With r²SCAN, we obtain for a Zn atom (neighbours O at 1.92, 1.96 and 1.97 Å; H at 1.78 Å; nearest metal Ga at 2.97 Å; 1.78 Å from the defect) at an O vacancy holding one H (charge +1; as H on metal; the missing O was bonded to 2 In and 2 Zn; nearest metals Zn at 2.0 Å, Zn at 2.0 Å, In at 2.1 Å, Zn at 3.2 Å and Ga at 3.3 Å) in amorphous InGaZnO4 quenched at 270 K/ps (remark: such values missed their lab check; a learned potential made the glass; includes a lasting rearrangement of the glass) a ⁶⁷Zn quadrupole coupling C_Q (eQV_zz/h) of -13.5 MHz and an asymmetry parameter η of the electric field gradient tensor of 0.61.